Computed values

| crystal | symmetry | case | method | remark | result |
|---|---|---|---|---|---|
| La5Sn2Ge | Pbam | (010) surface, 6.3 Å film | mBEEF | doubtful: it includes the strain energy of another functional's geometry | surface energy γ 0.8 J/m² |
| SrPd4Si2 | P4_2/mnm | neutral Pd self-interstitial (Pd_{i}), 28-atom supercell | rMGGAC | - | density of states within about 0.4 eV of the Fermi energy 0.378 states/eV per atom |
| RhCu6Ag2 | Imm2 | - | DFT-PBEsol | - | volume 13 Å³/atom |
| SrCuZn2Ga | Imm2 | (100) surface, 8.5 Å film | DFT (r2SCAN) | - | mean NN distance 2.603 angstrom; film thickness measured between the outermost atomic centers 6.458 angstrom; shortest interatomic distance d_min 2.395 angstrom |